At the DFT (LDA) level, ordered Sc0.5Al0.5N [P4/mmm, No. 123] shows a directionally averaged hole effective mass (harmonic mean) of 0.271 m0.
According to DFT-PBEsol, wurtzite AlN [P63mc, No. 186] (uniaxially strained by +2% along [0001], zero transverse strain) has a directionally averaged hole effective mass (harmonic mean) of 0.722 m0, an E_strained − E_unstrained of 4.517 meV per atom and an axial stress under uniaxial loading (tensile positive) of 6.828 GPa.
At the DFT-PBE level, Sc2LuAlO6 [P-6m2, No. 187] (at 16 GPa) shows a directionally averaged hole effective mass (harmonic mean) of 1.605 m0.
According to DFT-PBE, VAl3O6 [R3, No. 146] (remark: doubtful: the gap is so narrow that the bands may be inverted) has a directionally averaged hole effective mass (harmonic mean) of 5.016 m0.
At the GFN1-xTB (tight binding) level, Ag4FCl3 [P4/mmm, No. 123] (-0.5% biaxial strain parallel to (110)) shows a directionally averaged hole effective mass (harmonic mean) of 1.049 m0, an E_strained − E_unstrained of 0.359 meV per atom and an average in-plane stress (σxx + σyy)/2 (tensile > 0) of -0.590 GPa.
At the DFT (LDA) level, Ge4SSe2Te [Pm, No. 6] (-1.5% strain applied along the [010] axis) shows a directionally averaged hole effective mass (harmonic mean) of 0.302 m0.
According to DFT (LDA), a sheet of AlSe (uniaxial strain of -0.75% parallel to the shortest primitive vector) has a directionally averaged hole effective mass (harmonic mean) of 0.736 m0, an E_strained − E_unstrained of 0.373 meV per atom and a uniaxial stress as force per unit width (positive for tension) of -0.352 N/m.
At the PBE+D3 level, Ga4TeSe2S [P3m1, No. 156] shows a directionally averaged hole effective mass (harmonic mean) of 0.558 m0.
At the optB88-vdW level, Pb2TiSnO6 [Pmm2, No. 25] shows a directionally averaged hole effective mass (harmonic mean) of 0.638 m0.
In the lab, CdTe (zincblende, F-43m) shows a hole mass of 0.66 m_e (77 K). At the DFT-PBEsol level, wurtzite CdTe shows a directionally averaged hole effective mass (harmonic mean) of 0.169 m0.
At the rSCAN level, Al2PAs [R3m] shows a directionally averaged hole effective mass (harmonic mean) of 0.304 m0.
At the LAK level, Sc3Al2InN6 [P-1] (P-1 order with 43% unlike pairs) shows a directionally averaged hole effective mass (harmonic mean) of 0.529 m0.
According to DFT-PBEsol, SrAl2ZrO6 [P4/mmm] has a directionally averaged hole effective mass (harmonic mean) of 0.776 m0.
At the DFT-PBE level, LiAlW2O8 [P2, No. 3] (remark: doubtful) shows a directionally averaged hole effective mass (harmonic mean) of 3.304 m0.
According to DFT-PBEsol, LaSbAl2O6 [I-42m, No. 121] has a directionally averaged hole effective mass (harmonic mean) of 0.939 m0.
According to PW91, TiSiC2 [P63mc, No. 186] has a directionally averaged hole effective mass (harmonic mean) of 0.675 m0.
According to mBJ, HfZr2SiO8 [Pmmm, No. 47] has a directionally averaged hole effective mass (harmonic mean) of 3.171 m0.
At the DFT-PBE level, Zn2TiSnO6 [R3] (remark: doubtful) shows a directionally averaged hole effective mass (harmonic mean) of 1.298 m0.
At the r²SCAN+rVV10 level, ordered Sn0.5Ge0.5O [P4/nmm, No. 129] ((001) biaxial strain, ε∥ = +1.6%, ε⊥ = 0) (remark: doubtful) shows a directionally averaged hole effective mass (harmonic mean) of 0.801 m0.
According to AM05, K2Na3Ag3Se4 [Cm, No. 8] (remark: doubtful) has a directionally averaged hole effective mass (harmonic mean) of 0.808 m0.
According to LDA+U, Ca2TiSnO6 [Amm2, No. 38] (remark: doubtful) has a directionally averaged hole effective mass (harmonic mean) of 1.562 m0.
At the GFN1-xTB (tight binding) level, ordered MoS1.5Se0.5 [P3m1, No. 156] (+2.4% strain applied along the [1-100] axis) (remark: doubtful: it relaxed to a cell whose proportions differ from the given one's by over 8%) shows a directionally averaged hole effective mass (harmonic mean) of 1.212 m0, an E_strained − E_unstrained of 4.149 meV per atom and an axial stress under uniaxial loading (tensile positive) of 2.923 GPa.
According to revTPSS, CsCu2F3 [Cmcm, No. 63] (remark: doubtful) has a directionally averaged hole effective mass (harmonic mean) of 3.628 m0.
According to DFT-PBEsol, Hf3ZrO8 [P1] (+1.5% shear strain between [010] and [001]) (remark: doubtful) has a directionally averaged hole effective mass (harmonic mean) of 2.622 m0.